Co adatom formation via Co(CH3C(O)CHC(CH2)O)* → Co* + CH3C(O)CHC(CH2)O* on the Si-terminated (111) face of CoSi2 by rev-vdW-DF2 (remark: the saddle has no imaginary mode on a rigid slab; the surface itself rearranges; the barrier may be too low, as DFT didn't follow the whole path) → Co-O distance in the transition state (breaking bond) 2.92 Å, net Bader charge on the adsorbate in the transition state -2.13 e, zero-point correction to the forward barrier 0.01 eV
an isolated pair of neutral Cs and Re atoms, lowest electronic state found, head-on collision, by centre-of-mass energy by scalar-relativistic CCSD(T) (remark: not checked against measurements; lacks spin-orbit coupling, which matters here; less sure, as one determinant describes the pair poorly) → distance of closest approach (at 3 eV) 2.179 Å, distance of closest approach (at 10 eV) 1.849 Å